Computed values

| Crystal | Theory | Remark | Result |
|---|---|---|---|
| film of orthorhombic ZrGe(110) on cubic MgSe(100) | r²SCAN+rVV10 with HSE06 band edges | this method failed a lab check: a barrier's change between two metals on one substrate | φ$_{Bn}$ 0.769 eV; φ$_{Bp}$ 1.77 eV |
| film of hexagonal WC(10-10) on cubic SrS(100) | r²SCAN+rVV10 with HSE06 band edges | this method failed a lab check: a barrier's change between two metals on one substrate | φ$_{Bn}$ 1.82 eV; φ$_{Bp}$ 1.60 eV |
| film of cubic Ag(111) on monoclinic Cu$_{2}$GeS$_{3}$(010) | r²SCAN+rVV10 with HSE06 band edges | this method failed a lab check: a barrier's change between two metals on one substrate | φ$_{Bn}$ 0.567 eV; φ$_{Bp}$ 0.663 eV |
| Fm-3m TiN(100) on F-43m BeS(100) | r²SCAN+rVV10 with HSE06 band edges | this method failed a lab check: a barrier's change between two metals on one substrate | φ$_{Bn}$ 1.87 eV; φ$_{Bp}$ 2.21 eV |
| film of cubic Mo(110) on HfO$_{2}$(110) [Pca2$_{1}$], lattice match 3 | r²SCAN+rVV10 with HSE06 band edges | this method failed a lab check: a barrier's change between two metals on one substrate | φ$_{Bn}$ 1.99 eV; φ$_{Bp}$ 4.05 eV |
| film of cubic Pb(111) on rhombohedral InSe(0001) | r²SCAN+rVV10 with HSE06 band edges | this method failed a lab check: a barrier's change between two metals on one substrate | φ$_{Bn}$ -0.306 eV; φ$_{Bp}$ 1.43 eV |
| Er/InGaP$_{2}$(001) Schottky contact | r²SCAN with HSE06 band edges | this method failed a lab check: a barrier's change between two contacts on one III–V crystal; this method failed a lab check: a barrier's change between two nitrides or other such compounds on Si or Ge; 4f levels left out | φ$_{Bn}$ 0.417 eV; φ$_{Bp}$ 1.32 eV |
| film of hexagonal Co(10-11) on orthorhombic Si$_{2}$CN$_{4}$(100) | r²SCAN+rVV10 with HSE06 band edges | this method failed a lab check: a barrier's change between two metals on one substrate | φ$_{Bn}$ 3.23 eV; φ$_{Bp}$ 2.53 eV |
| film of cubic LaMg(100) on tetragonal AgAlSe$_{2}$(101) | r²SCAN+rVV10 with HSE06 band edges | this method failed a lab check: a barrier's change between two metals on one substrate | φ$_{Bn}$ 0.502 eV; φ$_{Bp}$ 1.81 eV |
| amorphous Zr0.8La0.2O1.9 on GaN | r²SCAN with hybrid band edges | a learned potential made the glass; this method failed a lab check: barrier for electrons | conduction band offset (barrier for electrons) 1.39 eV |
| film of cubic ScAl$_{3}$(110) on trigonal SiO$_{2}$(01-11) | r²SCAN+rVV10 with HSE06 band edges | this method failed a lab check: a barrier's change between two metals on one substrate | φ$_{Bn}$ 2.65 eV; φ$_{Bp}$ 5.22 eV |
| VSi$_{2}$/InAs(110) Schottky contact | r²SCAN with HSE06 band edges | this method failed a lab check: a barrier's change between two contacts on one III–V crystal; this method failed a lab check: a barrier's change between two nitrides or other such compounds on Si or Ge | φ$_{Bn}$ -0.654 eV; φ$_{Bp}$ 0.903 eV |
| film of orthorhombic YGe$_{3}$(010) on cubic BeSe(110) | r²SCAN+rVV10 with HSE06 band edges | this method failed a lab check: a barrier's change between two metals on one substrate | φ$_{Bn}$ 0.764 eV; φ$_{Bp}$ 2.57 eV |
| Tb on InAs(001) | r²SCAN with HSE06 band edges | this method failed a lab check: a barrier's change between two contacts on one III–V crystal; this method failed a lab check: a barrier's change between two nitrides or other such compounds on Si or Ge; 4f levels left out | φ$_{Bn}$ -0.689 eV; φ$_{Bp}$ 0.938 eV |
| Fm-3m TbAs(100) on Pbam Bi2Al4O9(100) | r²SCAN+rVV10 with HSE06 band edges | this method failed a lab check: a barrier's change between two metals on one substrate; 4f levels left out | φ$_{Bn}$ 2.11 eV; φ$_{Bp}$ 1.75 eV |
| I4/mmm NbGa3(001) on Cm B4C(010) | r²SCAN+rVV10 with HSE06 band edges | this method failed a lab check: a barrier's change between two metals on one substrate | φ$_{Bn}$ 2.15 eV; φ$_{Bp}$ 1.63 eV |
| R-3m PdCoO2(01-12) on F-43m CdTe(110), fit 2 | r²SCAN+rVV10 with HSE06 band edges | this method failed a lab check: a barrier's change between two metals on one substrate | φ$_{Bn}$ 0.110 eV; φ$_{Bp}$ 1.18 eV |
| film of hexagonal Nb$_{2}$AlC(0001) on cubic KMgF$_{3}$(100) | r²SCAN+rVV10 with HSE06 band edges | this method failed a lab check: a barrier's change between two metals on one substrate | φ$_{Bn}$ 2.81 eV; φ$_{Bp}$ 6.99 eV |
| Ag/AlGaAs$_{2}$(001) Schottky contact | r²SCAN with HSE06 band edges | this method failed a lab check: a barrier's change between two contacts on one III–V crystal; this method failed a lab check: a barrier's change between two nitrides or other such compounds on Si or Ge | φ$_{Bn}$ 1.14 eV; φ$_{Bp}$ 0.599 eV |
| film of cubic Nb$_{3}$Pt(100) on orthorhombic K$_{2}$S$_{3}$(010) | r²SCAN+rVV10 with HSE06 band edges | this method failed a lab check: a barrier's change between two metals on one substrate | φ$_{Bn}$ 0.422 eV; φ$_{Bp}$ 1.94 eV |
| Cmcm TaB(001) on R-3m SnSb2Te4(0001) | r²SCAN+rVV10 with HSE06 band edges | this method failed a lab check: a barrier's change between two metals on one substrate | φ$_{Bn}$ -0.173 eV; φ$_{Bp}$ 0.391 eV |
| PdSi/Ge(001) Schottky contact | r²SCAN with HSE06 band edges | - | φ$_{Bn}$ 0.654 eV; φ$_{Bp}$ -0.000879 eV |
| film of monoclinic Ta$_{6}$S(10-1) on triclinic HfZrO$_{4}$(001) [baddeleyite (001)] | r²SCAN+rVV10 with HSE06 band edges | this method failed a lab check: a barrier's change between two metals on one substrate | φ$_{Bn}$ 1.25 eV; φ$_{Bp}$ 4.12 eV |
| TiTe$_{2}$ contact to ML MoSSe (S side down) | r²SCAN+rVV10 with HSE06 band edges | this method failed a lab check: a barrier's change between two contacts, against spectra | φ$_{Bn}$ 0.631 eV; φ$_{Bp}$ 1.32 eV |
| Ni(001) on WO3(010) (monoclinic tungsten trioxide structure) | r²SCAN+rVV10 with HSE06 band edges | - | φ$_{Bn}$ 0.00942 eV |
| Bi(0001) on BaSO4(001) (baryte structure) | r²SCAN+rVV10 with HSE06 band edges | - | φ$_{Bn}$ 4.26 eV |
| ZrB$_{2}$/CdTe(110) Schottky contact | r²SCAN with HSE06 band edges | this method failed a lab check: a barrier's change between two contacts on one III–V crystal; this method failed a lab check: a barrier's change between two nitrides or other such compounds on Si or Ge | φ$_{Bn}$ -0.205 eV; φ$_{Bp}$ 1.45 eV |
| K on InP(110) | r²SCAN with HSE06 band edges | this method failed a lab check: a barrier's change between two contacts on one III–V crystal; this method failed a lab check: a barrier's change between two nitrides or other such compounds on Si or Ge | φ$_{Bn}$ 0.216 eV; φ$_{Bp}$ 1.12 eV |
| P4/mmm TiAl(101) on Pm-3m Ca3PN(100), fit 4 | r²SCAN+rVV10 with HSE06 band edges | this method failed a lab check: a barrier's change between two metals on one substrate | φ$_{Bn}$ 0.603 eV; φ$_{Bp}$ 1.02 eV |
| film of tetragonal InBi(001) on SiC(100) [F-43m] | r²SCAN+rVV10 with HSE06 band edges | this method failed a lab check: a barrier's change between two metals on one substrate | φ$_{Bn}$ 0.833 eV; φ$_{Bp}$ 1.39 eV |
| P63mc Ru7B3(10-10) on P-3m1 AgScSe2(10-12) | r²SCAN+rVV10 with HSE06 band edges | this method failed a lab check: a barrier's change between two metals on one substrate | φ$_{Bn}$ 0.650 eV; φ$_{Bp}$ 0.700 eV |
| film of hexagonal La(0001) on trigonal BaMg$_{2}$P$_{2}$(0001) | r²SCAN+rVV10 with HSE06 band edges | this method failed a lab check: a barrier's change between two metals on one substrate | φ$_{Bn}$ 0.0701 eV; φ$_{Bp}$ 1.69 eV |